Simulation summary

* α-gallium oxide (R-3c), substitutional C impurity at the O site (C_O), charge state -1, 1 unpaired electron, free-carrier scattering neglected, defect concentration 1×10²⁰ cm⁻³, directionally averaged: PBEsol (partly with r²SCAN force constants) + T-matrix and Boltzmann transport (remark: the same calculation in r2SCAN missed its lab check on dopants that give free carriers; leaves out scattering by the defect's spin or reorientation; the change in the bonds probably reaches beyond the atoms calculated) κ_lat at 300 K with the defects modeled as pure mass disorder 15.2 W/m-K